DFT results

MgRhPt2 in No. 123 by r²SCAN -> resistivity–mean free path product along the worst axis 8.49 ×10⁻¹⁶ Ω m²
CrNi7 in No. 225 by r²SCAN -> volume 10.8 Å3/atom
RbNaPbO3 in No. 15 by r²SCAN -> energy separation ΔE to the next valence band 0.00 eV
YSbAt6 in No. 5 by r²SCAN+rVV10 -> number of electrons in occupied 6p states per At atom 5.2, At 6p-band center vs. VBM (occupied states) -1.64 eV